We ran DFT (r2SCAN) on Mg4Bi2N [I4/mmm] and found that its V/N is 20.4 Å³ per atom.